DFT results

rock-salt SiC (Fm-3m) was studied in r2SCAN, from the Fermi surface, where its ⟨ω<sub>p</sub>⟩ equals 2.80 eV.

Within Boltzmann equation in the hybrid HSE06, tetragonal V<sub>4</sub>MnZnK<sub>4</sub>O<sub>14</sub> (P-4, no. 81) (temperature: 300) (remark: without scattering by spins) is found to have an average lattice thermal conductivity at 300 K (HSE06) of 0.77 W m-1 K-1, a smallest eigenvalue of κ<sub>lat</sub> (HSE06, phonon BTE, T = 300 K) of 0.47 W m-1 K-1 and a HSE06 Boltzmann-transport lattice thermal conductivity anisotropy (highest/lowest direction) at 300 K of 1.97.

Within DFT-HSE06, trigonal PbB<sub>2</sub>O<sub>3</sub>F<sub>2</sub> (P31m, no. 157) is found to have a computed E<sub>g</sub>^dir of 6.93 eV.

orthorhombic Cu<sub>3</sub>TaPo<sub>4</sub> (Fmm2, no. 42) was studied in DFT-r2SCAN, where its volume equals 28.5 Å^3/atom.

The (100) surface plane of monoclinic Sn<sub>2</sub>Zn<sub>2</sub>As<sub>3</sub>P (C2, no. 5) was studied in r2SCAN+rVV10, where its surface formation energy equals 0.88 J m-2.

trigonal TiHfZn<sub>2</sub>N<sub>4</sub> (P3m1, no. 156) was studied in DFT-r2SCAN, where its magnetization M equals 0.00 μ_B/atom.

Within DFT-HSE06, Tl3PbNbO5 (Cm) (remark: without LO-TO splitting) is found to have a highest optical phonon frequency at Γ of 681 1/cm.

Within r2SCANh, tetragonal ZnCdSi<sub>2</sub>As<sub>4</sub> (I-4, no. 82) is found to have a formation energy per atom of -0.25 eV/atom.